1. Sc2CoO (space group R-3m), -1% uniaxial strain along [0001]: PET-OMat-S (machine-learned potential) volume 14 Å³ per atom
2. Sr2AsCl (space group R-3m): r²SCAN electron effective mass 0.46 m_e
3. NiAs-type BaO (space group P63/mmc), at 8 GPa: r²SCAN calculated E_g^dir 2.872 eV; vs measured: BaO (NaCl type, Fm-3m) at ambient pressure: smallest direct gap 3.98 eV (single crystal, 2 K, direct gap at X point)
4. AuAl3O6 (space group P-1): r²SCAN electron effective mass 2.30 m_e